Computed values

Formula, Symmetry, System, Functional, Remark, Result
Zr4GaSi, I422, at 6 GPa, HSE06, -, atomic volume 18.9 Å³/atom
CsRbSb2O5, P1, on the lattice of CsRbBi2O5, HSE06, -, theoretical band gap 4.11 eV
CrMn3Te8, R-3m, -, HSE06, -, net magnetic moment μ 0.99 μB/atom
Sb2AsTe, R-3m, -, PBEsol, without LO-TO splitting, ω_max(Γ) 141 1/cm